Formula & Space group & Method & ΔHf [eV per atom] \\
\hline
monoclinic Sc3HfFe2Co2Sn4 & #6 & DFT-r2SCAN & -0.3 \\
tetragonal V4ZnGa3 & #115 & DFT-PBEsol & -0.1 \\
ZnNiFeScO5 & P3m1 & r²SCAN+U & -2.1 \\
monoclinic TaVGe2 & #12 & DFT-r2SCAN & -0.1 \\
triclinic Zr3Cu5 & #1 & DFT-r2SCAN & -0.1 \\
trigonal AgGaSnO2 & #164 & r²SCAN+rVV10 & -1.2 \\
hexagonal Mn5Si3B & #193 & DFT-r2SCAN & -0.4 \\
rhombohedral Y2TiO2N2 & #160 & DFT-r2SCAN & -2.7 \\
ZrNbMoN5 & P21/c & DFT-r2SCAN & -1.0 \\
tetragonal Pa2GeS & #123 & DFT-r2SCAN & -1.1 \\
orthorhombic Sm4EuNi3C & #47 & DFT-r2SCAN & -0.2 \\
Co3Rh5 & P63/mmc & DFT-r2SCAN & 0.0 \\
Y7B & R-3m & DFT-r2SCAN & -0.1 \\
monoclinic PmScSiO5 & #14 & DFT-r2SCAN & -3.5 \\
orthorhombic GaTiN & #59 & DFT-r2SCAN & -1.2 \\
tetragonal NiCr3O6 & #141 & r²SCAN+U & -2.0 \\